Simulation summary

Sr3Al2Si2 (Immm), (001) surface / r2SCAN / surface energy γ: 0.45 J m⁻²
(221) Hf₇Cu₁₀ surface (Cmce, #64) / r2SCAN / surface energy γ: 2.16 J m⁻²
(221) V₃Te surface (Pm3̄n, #223) / r2SCAN / surface energy γ: 1.92 J m⁻²
(001) Ba₈Bi₄O₁₇ surface (Cm, #8) / r2SCAN / surface energy γ: 0.64 J m⁻²
(110) HfTa₂N surface (P4/nmm, #129) / PBEsol / surface energy γ: 2.27 J m⁻²
(010) Zr₇In₃N₂ surface (Cmmm, #65) / r2SCAN / surface energy γ: 1.14 J m⁻²
(100) melilite-type Tm₂Be₂GeO₇ surface / r2SCAN / surface energy γ: 1.27 J m⁻²
Hf5ZrC4 (C2/m), (11-2) surface / r2SCAN / surface energy γ: 1.87 J m⁻²
(101̄) monoclinic Rb₂MoO₄ surface / r²SCAN+rVV10 / surface energy γ: 0.34 J m⁻²
(101̄) KLi₃Al₄Se₆ surface (C2/m, #12) / r²SCAN+rVV10 / surface energy γ: 0.51 J m⁻²
(131) Sr₅YO₆ surface (C2/m, #12) / r2SCAN / surface energy γ: 0.45 J m⁻²
(110) SmPtSi surface (I4₁md, #109) / r2SCAN / surface energy γ: 1.36 J m⁻²
(101) ordered Ga₀.₅Al₀.₅Bi surface (I4̄2d, #122) / r²SCAN+rVV10 / surface energy γ: 0.63 J m⁻²
(100) MgZnSn₂As₄ surface (I4̄, #82) / r2SCAN / surface energy γ: 0.83 J m⁻²
(023̄) Fe₂Co₁₃ surface (P1̄, #2) / r2SCAN / surface energy γ: 2.42 J m⁻²
YAl3N4 (Cm), (31-3) surface / r2SCAN / surface energy γ: 1.32 J m⁻²